Ti3Co5B2 (P4/mbm, No. 127) by r²SCAN -> principal component of the electric field gradient at the boron site -0.18 ×10²¹ V/m², boron electric field gradient (EFG) asymmetry parameter 0.31, abs(C_Q) for B 0.180 MHz, highest ν_NQR(B) 0.091 MHz
Cs3KH4 (Cmmm, No. 65) by r2SCAN+rVV10 -> a-axis electron effective mass 0.47 m0, electron effective mass along the b axis 0.52 m0, effective electron mass in the c direction 0.53 m0
ZrAl2Ge2 (Cmcm, No. 63) by r²SCAN -> E_form -0.31 eV/atom
orthorhombic MnFeP (Pnma) by r²SCAN -> principal component of the electric field gradient at the phosphorus site 2.67 ×10²¹ V/m², phosphorus electric field gradient (EFG) asymmetry parameter 0.64
Zr12TiAl3 (P4/mmm, No. 123) by r²SCAN -> Zr 4d PDOS at E_F (states/eV/Zr atom) 0.90, Ti 3d PDOS at E_F (states/eV/Ti atom) 1.24, Al 3p PDOS at E_F (states/eV/Al atom) 0.28
BaSr4Ir (C2/m, No. 12) by r²SCAN -> average volume per atom 48.1 Å³ per atom
NaTlSrF6 (P-31c, No. 163) by r²SCAN -> energy separation between the two highest valence bands 0.00 eV
Y2MgInC (P4/mmm, No. 123) by r²SCAN -> d_NN(Mg–C) 2.21 Å, d_NN(Y–C) 2.48 Å, d_NN(Y–In) 3.32 Å
SrVF5 (C2/c, No. 15) by r2SCAN+U -> calculated min. direct gap 1.89 eV
spinel Hf3N4 by r²SCAN -> incompressibility 230 GPa; vs experimental value: Hf3N4 (cubic Th3P4 type, I-43d): bulk modulus = 250 GPa (approximate, preliminary, pressure derivative fixed at 4)
La12Co7Al (R-3) by r²SCAN -> mean net atomic charge of La from Bader analysis 0.70 e, mean net atomic charge of Co from Bader analysis -1.40 e, mean net atomic charge of Al from Bader analysis 1.41 e
C14H14O4 (P21, No. 4) by r2SCAN+rVV10 -> electron effective mass along the b axis 6.9 m0, a-axis electron effective mass 16 m0, conduction-band effective mass normal to the (001) plane 33 m0
Mg4ZnGa2 (Cmcm) by r²SCAN -> σ_abs/V for a small spherical nanoparticle in water at λ = 400–700 nm 7.4 μm²/μm³, σ_abs/V for a small spherical nanoparticle in water at λ = 700–1350 nm 2.3 μm²/μm³
Ho2CuB4O10 (P21/c) by r2SCAN+U (remark: 4f levels left out) -> calculated min. direct gap 2.23 eV
Ag4BrClF2 (Pmmn, No. 59) by r²SCAN -> Ag 4d electron count per atom (filled states) 9.9, Ag 4d-band center vs. VBM (occupied states) -2.35 eV, Br 4p electron count per atom (filled states) 5.5, Br 4p-band center vs. VBM (occupied states) -3.10 eV, Cl 3p electron count per atom (filled states) 5.5, Cl 3p-band center vs. VBM (occupied states) -3.89 eV
PdGaGe (F-43m, No. 216) by r²SCAN -> ω_p 7.46 eV, root-mean-square Fermi velocity 11.2 ×10⁵ m/s, ρλ 10.3 ×10⁻¹⁶ Ω m²